Calculated properties

reaction Rh(EtCp)(cod)* + O* → Rh(cyclo[CH2CH2CHCHCH2CHCHCH])(EtCp)* + OH* on Rh(100), cod: 1,5-cyclooctadiene / harmonic transition-state theory on rev-vdW-DF2 (remark: this method missed its lab check on barriers; an adsorbed state has a lower form, perhaps behind a barrier; a lower path, on which other bonds change too, may exist) / log10 of the forward rate constant in s⁻¹ (200 °C, per site at unit coverages) -1.2 / log10 of the forward rate constant in s⁻¹ (300 °C, per site at unit coverages) 1.3 / log10 of the forward rate constant in s⁻¹ (400 °C, per site at unit coverages) 3.0